Calculated properties

bare, unpassivated (0001) surface of the α polymorph of Al2O3, surface Al atom (bonded to 5 O; 1.6 Å below the adsorbate-free surface's top heavy atom) beside reacted MoF6 (split into F4Mo (on Al and O) and 2 × F (on Al)), adsorption density 0.73 nm⁻² by r2SCAN ΔSCF on r2SCAN+rVV10 geometries (remark: its lab check passed, but had no case like this; other products may be lower) → core-level Al 2p3/2 binding-energy shift (relative to the substrate's own line) 0.78 eV, initial-state part of the Al 2p3/2 shift (relative to the substrate's own line) 0.70 eV, final-state (screening) part of the Al 2p3/2 shift (relative to the substrate's own line) 0.08 eV